| Formula | Symmetry | System | Method | Remark | Result |
|---|---|---|---|---|---|
| zinc-blende BAs | - | chromium dopant on a boron site (Cr$_{B}$), charge state 0, 3 unpaired spins, defect concentration 1e20 cm⁻³, at 300 K in the relaxation time approximation | r2SCAN + T-matrix and Boltzmann transport | this method missed its lab check; leaves out scattering by the defect's spin or reorientation; rough, as an atom is too loosely held to be harmonic | phonon frequency at 50% thermal conductivity accumulation 5.7 THz; phonon mean free path (MFP) at which cumulative κ reaches 50% of the total 52 nm |
| underdense amorphous InGaZnO$_4$ of density 5.24 g/cm³ | - | O atom (bonded to 2 In and 2 Zn; to 2 In and 1 Zn without the defect; 3.40 Å from the defect) at an O vacancy (charge +2; the missing O was bonded to 1 In, 1 Ga and 1 Zn; nearest metals Zn at 2.2 Å, Ga at 3.0 Å, Zn at 3.4 Å, In at 3.4 Å and Zn at 3.4 Å) | DFT-r2SCAN | not checked against measurements; a learned potential made the glass; the structure isn't a minimum in HSE06; includes a lasting rearrangement of the glass; without the cell's charged background, about 0.2 eV higher per unit of positive charge; with the core hole its sign may differ | initial-state chemical shift of the O 1s binding energy from its mean in the defect-free film -0.13 eV; initial-state O 1s core-level shift (CLS) from the same atom's binding energy in the pristine structure 0.13 eV |
| low quartz (SiO$_2$) | - | interstitial nitrogen atom (N$_{i}$), charge -2, spin 1/2, about C1 symmetry, nucleus: O with 2 Si at 1.59 to 1.62 Å, 3.1 Å from the atom with the most spin | r2SCAN on HSE06 geometries | this charge is never the stable one | ¹⁷O NQCC -5.31 MHz; local spin population from Voronoi analysis 0.005 electrons |
| OH/H-terminated Si(100)-(2×1) (one of each per dimer, all OH on the same side of the dimer row) | - | F atom (bonded to Si of the surface; accepting an H bond from O; one of 2 alike) of reacted XeF2 (split into Xe (with no bond to the surface) and 2 × F (on Si)), coverage = 0.85/nm2 | PBEsol ΔSCF on r2SCAN+rVV10 geometries | not checked against measurements; other products may be lower | F 1s binding energy shift relative to F bonded to Xe in gas-phase XeF$_2$ -1.50 eV |
| gaseous AlH3(CO) | - | name: carbonyltrihydridoaluminium | ωB97X-D3(BJ) | - | vibrational zero-point energy 0.740 eV; lowest harmonic wavenumber ν̃_min 170 1/cm; highest harmonic vibrational frequency 2297 1/cm |
| pristine W(110) | - | C atom (in C6H5CoO; bonded to H, 2 C and Co; one of 5 alike) of the adsorbed product of the step CoCp(CO)2 → Co(C5H5)(CO)* + CO*, coverage = 0.88/nm2 | r2SCAN ΔSCF on r2SCAN+rVV10 geometries | not checked against measurements; the product may have lower forms | core-level C 1s binding-energy shift (relative to C bonded to H, 2 C and Co in gaseous CoCp(CO)2, after adding the adsorbate-free surface's work function) -1.38 eV; initial-state part of the C 1s shift (relative to C bonded to H, 2 C and Co in gaseous CoCp(CO)2, after adding the adsorbate-free surface's work function) 0.88 eV; final-state (screening) part of the C 1s shift (relative to C bonded to H, 2 C and Co in gaseous CoCp(CO)2, after adding the adsorbate-free surface's work function) -2.26 eV |
| gas-phase reaction MnH(CO)5 → Mn(CO)5 + H | - | - | PBE0-D3(BJ) | not checked against measurements | reaction enthalpy for bond cleavage at 298 K 264.6 kJ/mol; entropy change of the reaction at 298 K and 1 bar 121 J/(mol K) |
| Σ3 (111)[1-10] symmetric tilt grain boundary in fcc Ir | - | loaded normal to the GB at 0 K, lateral dimensions fixed, 12-site bicrystal, minimum width 2.7 Å, GB spacing 13 Å, 450 eV cutoff, strain relative to the clean bicrystal length, tension positive | DFT-r2SCAN | - | σ$_{nn}$(ε = 0%) 0.2 GPa; σ$_{nn}$(ε = 3%) 18.8 GPa; σ$_{nn}$(ε = 6%) 32.4 GPa; σ$_{nn}$(ε = 9%) 42.0 GPa; σ$_{nn}$(ε = 12%) 47.9 GPa |
| single Ar atom on freestanding graphene with one C monovacancy | - | - | RPBE-D3(0) on r2SCAN+rVV10 geometries | r2SCAN+rVV10 missed its lab check on the few such cases measured | physical adsorption energy (negative = energetically favorable) -0.081 eV |
| Ge segregated at the Σ7 (21-30)[0001] symmetric tilt grain boundary in hcp Ru | - | solute coverage of one atom per 0.61 nm² | DFT-r2SCAN | not checked against measurements; the host has moments that may be an artifact | free surface segregation energy E$_{seg}$ (bulk Ru substitutional reference, as-cleaved solute site, exothermic negative) -2.26 eV |
| H interstitial in amorphous In-Ga-Zn-O (In:Ga:Zn = 2:1:1) | - | S6 (171-atom structural model) | HSE06 (relaxed in HSE06) | a learned potential made the glass; the activation energy is too high, to judge by measurements | percolation threshold energy for long-range hopping above the most stable site, charge state +1 1.26 eV |
| wurtzite Al0.75Sc0.25N with Ga on 16.7% of the cation sites | - | (0001) film at -3% biaxial strain, one quasi-random Al28Sc12Ga8N48 cell, single domain | r2SCAN+rVV10 | - | frozen-ion piezoelectric constant e33 -0.78 C/m2; internal-strain contribution to the piezoelectric constant e33 1.98 C/m2; elastic constant C33 without internal-strain relaxation 441 GPa |
| GaN | - | interstitial platinum atom (Pt$_{i}$), total spin moment of 1 μB in the +1 charge state and 0 μB in the 0 charge state | HISS | such values missed their lab check | vertical PL energy, conduction band electron captured by the defect at q = +1 1.60 eV; vertical excitation energy from the defect level to the CBM, initial charge state 0 3.19 eV; vertical PL energy, valence band hole captured by the defect at q = 0 0.87 eV; vertical photoionization energy for hole emission from charge state +1 2.46 eV |
| pristine Mo(110) compared to a-SiO$_2$ with a surface OH density of 4.1 per nm² | - | initial uptake of bis(tert-butylimido)bis(dimethylamido)molybdenum after the inhibitor 3-hexyne (100 Pa; a full layer wherever it stays), p$_{precursor}$ = 10 Pa | transition-state theory on rev-vdW-DF2//r2SCAN+rVV10 (no better than guessing on published processes) | this method missed its lab check on sticking probabilities; first steps on ideal surfaces, not a film's selectivity; one patch of a glass that a learned potential made; the slab has a lower form; this approach missed its lab check on selectivity; uptake on Mo(110) is rough; uptake on SiO2 may be too high | log10(R_Mo(110)/R_SiO$_2$) for uptake at 150 °C -50.5; log10(R_Mo(110)/R_SiO$_2$) for uptake at 250 °C -43.0; log10(R_Mo(110)/R_SiO$_2$) for uptake at 350 °C -37.9 |
| Ag at the Σ3 (112)[1-10] symmetric tilt grain boundary (coherent twin) in bcc Mo | - | substituting for Mo, 2.74 solute atoms per nm² | r2SCAN + Landauer transport | this method missed its lab check on pure metals' clean boundaries; may not be converged | ΔRA relative to the clean boundary 0.151 fΩ m²; RA 0.811 fΩ m²; mean electron reflection probability 49.3 %; Landauer G/A 0.6079 ×10¹⁵ S/m² |
| gaseous Ga(CF3)⁺ | - | doublet, cation of: (trifluoromethyl)gallium | ωB97X-D3(BJ) | - | r(Ga-C) 2.569 Å |
| [InF$_3$(OH)(H$_2$O)$_2$]− in water | - | octahedral, spin multiplicity 1 | ωB97M-V/SMD//B3LYP-D4 with no outer waters | - | minimum In–F Wiberg bond order 0.40; largest Wiberg index of any bond between indium and fluorine 0.41; Wiberg bond index (WBI) between In and the hydroxo ligand 0.53; WBI_min(In–OH2) 0.22; greatest In–O$_w$ Wiberg index among the water ligands 0.23 |
| Al in place of one Si atom 0.5 Å below the Si-terminated tetragonal WSi2(112) surface | - | - | RPBE on rescaled rev-vdW-DF2 geometries | the same calculation in rev-vdW-DF2 missed its lab check on pure metals | substitution energy of Al for Si relative to bulk Al and bulk Si 0.01 eV; energy change on moving the impurity to this site from an equivalent site 4.4 Å below the surface -0.18 eV |
| Sc$_3$P | Pnma, orthorhombic | r²SCAN meta-GGA geometry, axes labelled b, a, c from longest to shortest | DFT-r2SCAN | - | average Fermi velocity 1.58 ×10⁵ m/s |
| gas-phase dissociative ionization e⁻ + ZnCpCl → ZnCp⁺ + Cl + 2 e⁻ | - | - | B2GP-PLYP-D3(BJ)//ωB97X-D3(BJ) | not checked against measurements | thermodynamic threshold energy at 0 K 11.83 eV |
| Ga dangling bond (backed by three N) with Si in place of the Ga near the interface of Al2SiO5 on GaN(0001) | - | 0.8 Å into the GaN from its (0001) gallium-face interface with Al$_2$SiO$_5$ (interface 1) | HISS | one site in one model; a hybrid's energy for a metal is a doubtful reference; not checked against measurements | passivation reaction energy (negative if exothermic) exchanging atoms with Si and α-Ga (Fermi level at mid-gap of GaN) -0.07 eV |
| beta-Ga$_2$O$_3$ | - | interstitial hydrogen atom (H$_{i}$), direction-averaged, defect charge +1, carrier-phonon scattering not included | PBEsol (partly with r2SCAN force constants) + T-matrix and Boltzmann transport | the same calculation in r2SCAN missed its lab check on dopants that give free carriers; the defect's scattering is probably a little low; rough, as an atom is too loosely held to be harmonic | critical defect concentration for a 10% drop in κ$_L$ at 300 K 7e+19 cm⁻³ |
| Al(C$_2$H$_5$)$_2$F* → Al(C$_2$H$_5$)$_2$* + F* on Al/Co-terminated CoAl(110) | - | - | harmonic transition-state theory on optB88-vdW//rev-vdW-DF2 | the same calculation in rev-vdW-DF2 missed its lab check on barriers; further bonds break past the saddle | log10(k$_1$/s⁻¹), forward step, T = 200 °C 6.3; log10(k$_1$/s⁻¹), forward step, T = 300 °C 7.5; log10(k$_1$/s⁻¹), forward step, T = 400 °C 8.4; log10 k$_b$ (s⁻¹ per site, unit coverages) at 300 °C 12.4; log10 of the reactive sticking coefficient at 300 °C 0.0 |
| wurtzite Al0.75Sc0.25N with Mg on 8.33% of the cation sites and Ti on 8.33% of the cation sites | - | stress-free, one quasi-random Al28Sc12Ti4Mg4N48 cell, single domain | DFT (LDA) | the same calculation in r2SCAN+rVV10 missed its lab check | piezoelectric modulus d$_{33}$ 40.5 pm/V; piezoelectric modulus d$_{31}$ -14.1 pm/V; piezoelectric modulus d$_{15}$ -2.3 pm/V; effective d33,f of a film clamped by its substrate, along c 17.46 pm/V |
| BMe3 adsorbed on hydroxylated anatase TiO2(001), with 4.7 terminal OH per nm² | - | coverage 0.78 per nm², intact | HSE06-D3//r2SCAN+rVV10 | not checked against measurements; the real surface's reconstruction is left out | adsorption energy (negative if bound) -0.58 eV |
| AlFCl⁺ formation from gas-phase AlHFCl (e⁻ + AlHFCl → AlFCl⁺ + H + 2e⁻) | - | - | B2GP-PLYP-D3(BJ)//ωB97X-D3(BJ) | not checked against measurements | thermodynamic threshold energy at 0 K 11.71 eV |
| amorphous Al2O3 with 7.2 F per nm² | - | W atom (bonded to 6 F, and to O of the surface) of intact adsorbed WF6, coverage 0.90 per nm² | r2SCAN on r2SCAN+rVV10 geometries | one small patch, and a learned potential made the glass; the surface is metastable, as it has a lower form; a bond of the surface opens; less sure, as electrons probably drifted into a level that the hole pulls down | Bader charge of W with the core hole (hole charge included) 3.18 e; adsorbate Bader electron gain in the core-hole state (overstates charge transfer) 0.48 |
| gas-phase reaction ZrCl(OH)3 → ZrCl(OH)2 + OH | - | - | r2SCAN-D4//PBE0-D3(BJ) | not checked against measurements | reaction enthalpy for bond cleavage at 298 K 511.0 kJ/mol |
| O at the asymmetric 61.9° grain boundary (1 -5 5)/(-7 -1 1) (Σ17) in fluorite CoSi2 | - | lowest-lying configuration found, 3.96 solute atoms nm⁻² | r2SCAN + Landauer transport | this method missed its lab check on pure metals' clean boundaries; the solute changed the boundary's structure; a lower structure may exist; without spin, though a magnetic state lies lower; may not be converged | ΔRA relative to the clean boundary -0.25 fΩ m²; RA 2.72 fΩ m²; average probability that an electron coming from the (1 -5 5) grain is reflected 68.6 %; average probability that an electron coming from the (-7 -1 1) grain is reflected 68.2 %; Landauer G/A 0.2516 ×10¹⁵ S/m² |
| the gas-phase reaction SiMe3(O2CH) → SiHMe3 + CO2 | - | - | CCSD(T)//PBE0-D3(BJ) | not checked against measurements | enthalpy change of the reaction at 298 K 83.6 kJ/mol |
| an O vacancy near the interface of amorphous ZrO2 on amorphous Al2O3 | - | 0.1 Å into the amorphous Al2O3 from interface 1, total charge 0, reaction: the O vacancy + H2 → 2 H on its cations | r2SCAN+rVV10 | one path at one site in one model; the start was held apart, and is no minimum; the H2 is bound to the site; a doubtful saddle; no saddle lies above both ends; not checked against measurements | forward activation energy 0.00 eV |
| amorphous SiOCN with 11% H (modelled as Si40O40N18C10H14) | - | reaction Si-N + NH3 → Si-NH2 + H-N of one molecule with one Si-N bond, at one 1.77 Å bond picked as typical, with the attacked Si bonded to 1 O, 2 N and 1 C, and the leaving N to 3 Si at angles of 107° and 122° to the bond, in the product | r2SCAN+rVV10 | the glass is a bond-switching model; other bonds change too | q$_{Bader}$(attacked Si) 3.04 e; net Bader charge on the departing N -1.93 e; Bader effective charge of the N atom originating from the molecule -1.80 e; Bader charge on the transferred H atom 0.39 e |